DFT results

| Formula | Space group | System | Functional | Remark | Result |
|---|---|---|---|---|---|
| Al2O3-covered GaN(0001) | - | N atom (bonded to 3 Ga at 1.92 to 1.93 Å; 2.2 Å from the defect's centre; 6.1 Å into the GaN from the interface at the N face (000-1) of GaN) (the higher in binding energy of 2 such) at a Ga vacancy (charge -1; spin moment 2 μB; 6.1 Å into the GaN from the interface at the Ga face (0001) of GaN) in a stack | HSE06 hybrid DFT | one small model of the interface; the glass has partly ordered | ground-state IAO charge of N -0.58 e |
| initially clean Mo(110) surface with H at a coverage of 10.7 × 10¹⁴ cm⁻² | - | recoil ejection of Mo from the surface, kick along the outward normal to the Mo atom, which has 10 Mo-Mo and 3 Mo-H bonds to the surface and lies 1.06 Å below the highest atom, 0.84 nm² cell at 0 K | r2SCAN meta-GGA | this method missed its lab check on differences between elements' cohesive energies | energy to remove a neutral Mo atom to infinity without relaxation 7.97 eV |
| NH-terminated TiN(111) (1 ML of NH on the sites of the next N layer) | - | Ti atom (in C9H21O3Ti; bonded to 3 O, and to N of the surface) of the adsorbed product of the step N-H* + Ti(OiPr)4 → N-Ti(OiPr)3* + iPrOH, coverage 1.08 per nm² | PBEsol ΔSCF on r²SCAN+rVV10 geometries | not checked against measurements; an idealized termination; the product may have lower forms; less sure for a transition metal in a compound | core-level Ti 2p3/2 binding-energy shift (relative to Ti bonded to 4 O in gaseous Ti(OiPr)4, after adding the adsorbate-free surface's work function) -3.50 eV |
| amorphous indium gallium zinc oxide with an atomic ratio of In:Ga:Zn = 2:1:3 | - | O atom (bonded to 2 In, 1 Ga and 1 Zn at 1.88 to 2.38 Å), defect-free, quenched sample 7 | r2SCAN meta-GGA | such values missed their lab check; a learned potential made the glass | NQCC C_Q for ¹⁷O 2.28 MHz; electric field gradient asymmetry parameter 0.22 |
| H interstitial near the amorphous ZrO2/amorphous Al2O3 interface | - | 1.9 Å into the amorphous ZrO2 from interface 2, bonded to 1 O at charge +1, bonded to 2 Zr at charge -1 | TASK | one site in one model; the H stays a proton, with its electrons on the stack's own atoms; the same calculation in HSE06 missed its lab check | effective correlation energy U for defect charge q = 0 -1.03 eV |
| reaction Al(CH3)3* → Al(CH3)2* + CH3* on Al/Sc-terminated Al3Sc(111) precovered with 2.5 (MeCp) per nm² | - | 2.03 nm² cell | optB88-vdW//rev-vdW-DF2 | the same calculation in rev-vdW-DF2 missed its lab check on clean surfaces' barriers; the surface itself rearranges; the layer rearranges into a higher form than its reference, and a lower one may exist; may include a further rebuilding of the surface; it binds differently on the clean surface; the clean surface's cell may differ in width | ΔΔE_TS (covered − clean, each vs. gas phase) 0.62 eV |
| Al(CH3)3 adsorbed on Al-terminated RuAl(100) precovered with 1.9 chd per nm² | - | 1.61 nm² cell, chd: 1,3-cyclohexadiene | RPBE//rev-vdW-DF2 | the same calculation in rev-vdW-DF2 missed its lab check on clean surfaces | ΔE_ads (negative for stable adsorption) -0.22 eV |
| CH3CHOH adsorbed on Ru(0001) already carrying 2.9 CH2CHCH2 adsorbates per square nanometre | - | 1.02 nm² cell | rev-vdW-DF2 | - | closest C(ads)–Ru(surf) contact 2.15 angstrom; closest H(ads)–Ru(surf) contact 1.95 angstrom; closest O(ads)–Ru(surf) contact 2.29 angstrom; longest carbon-hydrogen bond length in the adsorbate 1.16 angstrom; d_C–C of the adsorbed species 1.52 angstrom; internal C-O bond length of the adsorbate 1.49 angstrom |
| densified amorphous SiO2 | - | reaction Si-O + HCl → Si-Cl + H-O of one molecule with one Si-O bond, mean over 3 typical bonds | r²SCAN+rVV10 | this method missed its lab check on reaction energies; the glass is a bond-switching model; at some sites the attacked bond doesn't fully break | reaction energy relative to the gas-phase molecule and the pristine glass (negative = exothermic) 1.85 eV |
| amorphous LaAlO3 | - | reaction La-O + CH3OH → La-OCH3 + H-O of one molecule with one La-O bond, at one 2.33 Å bond picked as typical, with the attacked La bonded to 7 O, and the leaving O to 1 Al and 2 La at angles of 98° and 131° to the bond, at the transition state | r²SCAN+rVV10 | a learned potential made the glass; other bonds change too; the attacked bond doesn't fully break; a higher saddle may lie on the way | imaginary frequency ωi of the unstable mode in an otherwise rigid glass 153 cm⁻¹; internuclear distance r between the attacked lanthanum and the leaving oxygen 2.59 angstrom; separation between the La under attack and the incoming molecule's O 2.71 angstrom; separation of the migrating hydrogen from the molecule-derived oxygen 1.14 angstrom; distance d(O–H) between the leaving and transferred atoms 1.29 angstrom |
| the reaction cyclo[C(CH3)(NCH3)N(CH3)SiH]* → cyclo[C(CH3)(NCH3)N(CH3)Si]* + H* on Ni/Si-terminated NiSi(010) (axes b < a < c) | - | - | harmonic transition-state theory on RPBE//rev-vdW-DF2 | a bond is so stretched that an adsorbate may be little more than its pieces; only an estimate, as no saddle converged | log10 of the site-normalized backward rate constant in s⁻¹ at unit coverages, 300 °C 8.6 |
| non-crystalline InGaZnO4 formed by cooling at 3 kelvin per picosecond | - | Ga atom (neighbours O at 1.75, 1.77 and 1.78 Å; nearest metal Ga at 3.07 Å; 2.72 Å from the defect) at an O vacancy (charge +2; the missing O was bonded to 1 Ga and 2 Zn; nearest metals Zn at 2.2 Å, Ga at 2.7 Å, Zn at 2.8 Å, Zn at 3.0 Å and Ga at 3.5 Å) | r2SCAN meta-GGA | such values missed their lab check; a learned potential made the glass; includes a lasting rearrangement of the glass | gallium-71 quadrupolar coupling C_Q 62.0 MHz; electric field gradient asymmetry parameter 0.17 |
| Ag atom dissolved interstitially in amorphous Ni60Nb40 | - | relaxed from the largest voids, mean over sites | r2SCAN meta-GGA | this method missed its lab check; a learned potential made the glass; other atoms move most in some hops; single hops understate the barrier to diffusion | activation energy of the lowest-barrier elementary jump 1.70 eV |
| Hf | P63/mmc, hexagonal | interstitial manganese (Mn_{i}) diffusion | optB86b-vdW on r²SCAN geometries | the same calculation in r2SCAN missed its lab check | height of the highest saddle point above the substitutional configuration of the diffusing atom 1.21 eV |
| a single F adatom on monolayer 1T-PtS2 | - | - | r²SCAN+rVV10 | - | shortest interatomic distance to S at the equilibrium adsorption site (lowest in energy) 1.70 angstrom; height above the topmost atom of the clean surface at the most stable adsorption site 1.45 angstrom; Bader charge at the lowest-energy site -0.60 e; absolute Hirshfeld spin moment of the adatom at its most stable site 0.11 μB |
| the reaction CH3CH2OH* → CH2CH2OH* + H* on Rh(111) precovered with 9.9 F per nm² | - | 1.01 nm² cell | optB88-vdW//rev-vdW-DF2 | the same calculation in rev-vdW-DF2 missed its lab check on clean surfaces' barriers | forward barrier Ea,fwd, referenced to the adsorbed reactant 0.96 eV; reverse Ea relative to isolated adsorbed products 0.32 eV; ΔΔE_TS (covered − clean, each vs. gas phase) -0.74 eV |
| tetragonal TiSrO3 | I4/mcm, tetragonal | substitutional chromium impurity at the titanium site, charge +1, spin 1/2, about C1 symmetry, nucleus: Ti with 6 O at 1.83 to 2.09 Å, 3.94 Å from the atom with the most spin | DD-PBE0 on HSE06 geometries | hardly checked against measurements for such a metal; some of the distortion may be the host's own | isotropic part of the ⁴⁷Ti hyperfine tensor 0.63 MHz; ⁴⁷Ti anisotropic hyperfine coupling b (A∥ = a + 2b) -0.05 MHz |
| In–P bond cleavage in In(OH)2(H2O)-PH2 (a cluster model of InP) by OH⁻ in aqueous solution | - | 2 further explicit waters, etchant at 1 mol/L, hydrolysis | PBE0-D3(BJ)/SMD//B3LYP-D4 | this method missed its lab check; the change with temperature is unreliable; the metal has fewer neighbors than in many solids, so may react far more easily than its film; the metal may hold too few waters; ωB97M-V's barriers on metals are below measured ones | log10(k_Eyring/s⁻¹) per bond at 80 °C with 1 mol/L etchant -3.9 |
| V_O near the SiO2/Si(110) interface | - | 2.4 Å into the amorphous SiO2 from interface 1, at a site bonded to 2 Si | HISS | one site in one model; not converged with the cell's size; the same calculation in HSE06 missed its lab check | effective correlation energy U for defect charge q = +1 -2.70 eV |
| bare (001) surface of C54-TiSi2 | - | C atom (bonded to 3 H and C; one of 8 alike) of intact adsorbed Ta(NtBu)(NEt2)3, coverage 0.64 per nm² | r²SCAN on r²SCAN+rVV10 geometries | the thin slab distorts; the surface is metastable, as it has a lower form; partly dissociated, with a bond stretched by over 18%; at best metastable, as a reacted form is lower; a bond of the surface opens; the hole is probably overscreened in this small cell; a charge-transfer final state, so the main line may lie higher | C Bader charge (core-hole state, incl. hole charge) -1.11 e; increase in the adsorbate's Bader electron population with the core hole (an overestimate of the charge transfer) 0.56 |
| interstitial H near the interfaces of HfO2 on an interfacial SiO2 layer on Si(001) | - | 0.5 Å into the amorphous SiO2 from interface 4, the lower (001) face of Si against SiO2, bonded to 1 O at charge +1, bonded to 1 Si at charge -1, Fermi level at the VBM of Si, against H2 molecules | HSE06 hybrid DFT | one site in one model; its rebonding leaves an atom further out short of a bond; not checked against measurements | defect formation energy E_f for q = 0 1.57 eV |
| interstitial N2 in amorphous Ga-Zn-O (Ga:Zn = 1:1) | - | Fermi level at the conduction band minimum, against N2 gas | DD-PBE0 | a learned potential made the glass; not checked against measurements; without dispersion | SD of E_f over sites next to voids (q = 0) 0.30 eV |
| BaF2 surface with (111) orientation | - | reaction Ba* + 2 F* + 2 SiI4(g) → Ba vacancy + BaI2(g) + 2 SiFI3(g) at a top Ba atom (originally bonded to 7 F), 1.48 nm² cell | RPBE//r²SCAN+rVV10 | r2SCAN+rVV10 missed its lab check on which materials etch | overall reaction energy, normalised to the number of atoms removed 2.83 eV |
| unsupported (101) thin film of I41/amd anatase TiO2 with a thickness of 6 metal-atom layers | - | 2×1 cell, bare, doped with 1 Y for Ti and 1 interstitial H per 39 Å² cell, dopants in the middle layers | r²SCAN on r²SCAN+rVV10 geometries | not checked against measurements | solution energy (taking up bixbyite Y2O3 and H2O and giving off rutile TiO2) 0.648 eV per Y; absolute change in vacuum-level offset upon doping 0.14 eV |